Simulation summary

Task: estimate the ωB97M-V//ωB97X-D3(BJ) result for loss of CO⁺ from gaseous SiCl2(CO)⁺ to leave neutral SiCl2 (remark: not checked against measurements).
Answer: fragmentation energy at 0 K 5.44 eV